the strontium calcium niobium oxide SrCa2Nb3O9 [P-3m1] was studied in r²SCAN, where its formation energy from the elements equals -3.06 eV atom⁻¹.

Within PBEsol, the (11-20) surface plane of La-Ru compound LaRu [P63/mmc] (9.7 Å film) is found to have a surface energy of 1.11 J m-2.

Within PBEsol, Bi substituting for Sb in Au2In2SnSb [P-4m2] (1 in 4) is found to have an energy of substitution of 0.02 eV.

Zn2Cd3S3Te2 [Cm] was studied in HSE06, where its a-axis length equals 14.02 angstrom, its unit cell dimension b equals 4.219 angstrom, its lattice constant c equals 10.34 angstrom, its ρ equals 5.110 g/cm3, its mean nearest-neighbour distance equals 2.499 angstrom and its ∠(a, c) of the conventional cell equals 119.4 deg.

A sheet of ZrTe was studied in HSE06 (remark: doubtful), where its calculated max. energy gap near EF equals 0.220 eV and its calculated energy separation between the highest filled and lowest empty states equals 0.220 eV.

The (010) surface of Ga3Al2As3Sb2 [Cm] (6.2 Å film) was studied in HISS+SOC, where its electron affinity χ equals 4.67 eV.

A neutral O-site vacancy (2-fold site) in sodium bismuth hafnium oxide NaBiHf2O6 [C2/m] (30-atom cell, from the pure elements) was studied in PBEsol, where its formation enthalpy equals 4.62 eV.

RuIrCu [P4/nmm] was studied in r2SCAN+D3(BJ)-ATM, where its volume per atom equals 13.1 A^3/atom.

the lithium nickel oxide Li2NiO3 [C2/m] was studied in RS-DDH, where its calculated max. energy gap near EF equals 2.908 eV and its calculated energy separation between the highest filled and lowest empty states equals 2.908 eV.

Within HSE06, a (001)-cut slab of Co-Pt-Ni compound Co2PtNi2 (about 8 Å thick ({110} on the underlying tetragonal axes)) is found to have a net magnetization of 1.39 μB per atom.

Within r²SCAN, the (100) surface plane of Mg-Ag-Zn compound MgAgZn2 [I-4m2] (4.1 Å film) is found to have a mean nearest-neighbour distance of 2.671 angstrom, a distance between the top and bottom atomic planes of the slab of 2.694 angstrom and a minimum interatomic distance of 2.607 angstrom.

S incorporated on the O sublattice in barium nickel osmium oxide Ba2NiOsO6 [Fm-3m] (1 in 24) was studied in r²SCAN, where its energy of substitution equals 3.29 eV.